Calculated properties

| Compound | Space group | System | Method | Remark | Result |
|---|---|---|---|---|---|
| antiparallel bilayer of PtS2 on H-MoTe2 in AbA CbA stacking | - | sites lettered from the bottom, anions in capitals, strained to a common lattice | RPA@PBEsol on r2SCAN+rVV10 geometries | not checked against measurements; sensitive to the layer spacing, which this method didn't relax | ΔE relative to AbA BaC stacking 11.23 meV per unit cell |
| the reaction Sc(CH3CH(CH2)CH3)I2* → ScI2* + CH3CH(CH2)CH3* on Al/Sc-terminated Al3Sc(111) | - | - | rev-vdW-DF2 | the saddle is mainly another motion than the bond's breaking | length of the breaking Sc-C bond in the transition state 2.60 Å; imaginary frequency of the transition state (magnitude, rigid slab) 56 1/cm; total net Bader charge of the adsorbed species in the TS geometry -0.46 e; zero-point energy contribution to the forward activation barrier -0.04 eV |
| disilicon dinitride oxide | #36 | oxygen–carbon defect pair (O_N–C_N), charge +1, C1 symmetry | RPBE at r2SCAN's lattice | - | average C–Si bond length over 3 bonds to the defect C 1.809 Å; average O–Si bond length over 3 bonds to the defect O 1.792 Å |
| gas-phase reaction WOF4(NMe3) → WOF4 + NMe3 | - | - | PBE0-D3(BJ) | - | d_reactant(W-N), leaving ligand 2.500 Å; total Wiberg-Mayer bond index to the leaving ligand 0.21; compliance-based force constant of the bond that breaks 74 N/m; QTAIM charge of the leaving ligand in the reactant 0.12 e; electronic dissociation energy with fragments kept at their geometries in the reactant 137 kJ mol⁻¹ |
| amorphous phase of In-Ga-Zn-O with 4:2:3 cation stoichiometry | - | Ga atom (bonded to 4 O; 3.15 Å from the defect) at an O vacancy holding two H (charge +2; as one H on metal and a hydroxyl; the missing O was bonded to 3 In; nearest metals In at 2.1 Å, In at 2.5 Å, Zn at 2.8 Å, In at 2.9 Å and Zn at 3.4 Å) | DFT-r2SCAN | such values missed their lab check; a learned potential made the glass | C_Q(⁷¹Ga) -13.8 MHz; asymmetry ηQ of the quadrupole coupling tensor 0.47 |
| gaseous FeI3⁻ | - | anion of: iron triiodide | ωB97M-V//ωB97X-D3(BJ) | - | spin degeneracy of the electronic ground state 5 |
| the reaction Ta(CH3)3Cl2* → Ta(CH3)3Cl* + Cl* on N-terminated ε-TaN(10-11) | - | - | r2SCAN+rVV10//rev-vdW-DF2 | this method puts whole depositions too far uphill | ΔrE for separately adsorbed species -1.46 eV |
| wurtzite GaN in which Zn replaces 4.17% of the cations and O replaces 4.17% of the anions | - | stress-free, one quasi-random Ga46Zn2N46O2 cell | DFT-PBEsol | the same calculation in r2SCAN+rVV10 missed its lab check | basal-plane high-frequency permittivity ε∞,11, 3 ∥ c 5.83; electronic contribution-only relative permittivity ε∞,33, 3 ∥ c 6.02 |
| Ru(0001) surface carrying 1.3 adsorbed hydrogen atoms per nm², with no termination before adsorption | - | 0.76 nm² cell | r2SCAN+rVV10 | from a provisional projection | mean ICOHP of the intact Ru–Ru back bonds before modification, for surface Ru bonded to 1 H of the added atoms -1.57 eV; final-state average ICOHP of the unbroken back bonds to Ru of surface Ru atoms having 1 added H neighbours -1.49 eV |
| polar orthorhombic (Pca21) Hf₀.₅Zr₀.₅O₂ with Mg on 3.12% of the cation sites and compensating vacancies on 1.56% of the O sites | - | clamped to the polar phase's (111) plane at 0% biaxial strain, in its own lowest orientation, one quasi-random Zr16Hf15MgO63 cell | r2SCAN+rVV10 | - | mean Bader net atomic charge on magnesium 1.77 e; mean Bader net atomic charge on hafnium 2.73 e; mean Bader net atomic charge on zirconium 2.69 e; mean Bader net atomic charge on oxygen -1.36 e |
| monoclinic hafnium(IV) oxide | #14 | nitrogen on the oxygen site (N_O), on the O site with 3 Hf neighbours at a mean 2.08 Å, net spin 0 μB at charge +3 and 1 μB at charge +2, in a metastable form at charge +3 | HISS | one charge is never the lowest (negative U); a lower electronic state was found; the host also self-traps holes; such barriers missed their lab check, and real ones can be far lower | hole capture barrier Eb (classical, CCD, initial charge state q = +2) 0.09 eV; Marcus-theory energy barrier to hole capture, initial charge +2 0.10 eV |
| wurtzite beryllium monoxide | #186 | hydrogen on the oxygen site (H_O) | G₀W₀@r2SCAN + r2SCAN relaxation energies | the carriers may be the host's own; the host's gap may be too narrow; not converged with the cell's size; not checked against measurements | (+/-) transition level above the valence band 8.07 eV |